First-principles data

Q: What does r2SCAN+rVV10 give for a VN(100)/CuPN₂(101) junction (remark: this method failed a lab check: work of separation)?
A: The work of separation (WoS) is 1.80 J/m^2.

Q: What does r2SCAN+rVV10 give for an AlGaN₂(010)/hexagonal Co(101̄1) junction (remark: an idealized interface; this method failed its lab check)?
A: The relaxed-ion inverse interface capacitance is -1.0 m²/F and the interface contribution to EOT (relaxed ions) is -0.4 Å.

Task: estimate the r2SCAN+rVV10 result for the Ba(110)–Ni₂Si(101) interface.
Answer: interfacial cleavage energy 2.18 J/m^2, effective work of adhesion min(W_sep, 2γ_metal) 0.80 J/m^2, contact angle (CA) 0 degrees and equilibrium interfacial distance d0 2.16 Å

Q: What does r2SCAN+rVV10 give for F-43m CuCl(110) on I-42d CuGaS2(110) (remark: this method missed its lab check)?
A: The barrier height for holes going from the film to the substrate is 0.39 eV and the barrier height for electrons going from the substrate to the film is -0.01 eV.